[r²SCAN] chalcopyrite CdGeAs2: cell length a = 5.987 Å, c = 11.27 Å; vs experimental value: a = 5.943, c = 11.217 Å (chalcopyrite, 298 K)
[MACE-MPA-0 (machine-learned potential)] TiAu2 in I4/mmm, V substituting for Ti, 1 in 9: substitution energy E_sub = 1.33 eV
[r²SCAN] Sn3Se2Te (11-20) surface in P-3m1, No. 164, 6.5 Å film: γ_surf = 0.47 J/m²
[GGA-PBEsol] Fe2Mn (001) surface in I4/mmm, No. 139, 15.9 Å film (remark: doubtful): DOS near EF (about ±0.2 eV) = 1.175 states/eV per atom, DOS spin polarization near EF = -8.98 %, largest on-site spin moment = 2.096 Bohr magnetons